Compound, Space group, System, Theory, Remark, Formation energy [eV]
MoW3Se4Te4, #156, "V(Te)⁰ (site 4 of 4), supercell size: 36 atoms, reference: pure elements", MACE-MPA-0 (machine-learned potential), doubtful: it includes the strain energy of another functional's geometry, 1.74
ordered Ba0.5Sr0.5Si2, #10, "V(Si)⁰ (site 1 of 2), supercell size: 24 atoms, reference: pure elements", GGA-PBE, doubtful: it includes the strain energy of another functional's geometry, 0.81